{"formula": "Li₂SrSnS₄", "sg": "I4̄2m", "case": "at p = 1 GPa", "xc": "PBE+D3", "harmonic mean of the directional hole effective masses [mₑ]": 0.772}
{"formula": "PbHg₄S₅", "sg": "Imm2", "case": "under biaxial strain of +2% in the (100) plane", "xc": "PBE+D3", "harmonic mean of the directional hole effective masses [mₑ]": 1.612}